{"compound": "Nb2Co", "space_group": "I4/mcm", "method": "HSE06 hybrid DFT", "density of states within about 0.2 eV of the Fermi level [states/eV per atom]": 0.631}
{"compound": "Ca1 F6 In1", "space_group": "Fm3̄m", "method": "vdW-DF3-opt1", "density of states within about 0.2 eV of the Fermi level [states/eV per atom]": 1.700}